Calculated properties

Calculations on CsOsTeO₆ (Imma, #74) with r²SCAN+rVV10 yield a density of 6.90 g/cm3 and an energy of cohesion of 4.62 eV per atom.
Calculations on cadmium silicon phosphide (I4̄2d, #122) with DFT-PBE yield a calculated smallest valence-to-conduction band separation at the same k-point of 1.42 eV. Experimentally, it has a smallest direct gap of 2.65 eV (298 K).
With r²SCAN+rVV10, we obtain for KGeP (P6₃mc, #186) a density of 3.19 g/cm3, an energy above the lowest-energy combination of other phases of 22 meV per atom and an energy of cohesion of 3.23 eV per atom.
With DFT-r2SCAN, we obtain for layered perovskite Na₂La₂Ti₃O₁₀ a magnetic moment of 0.00 μB per atom.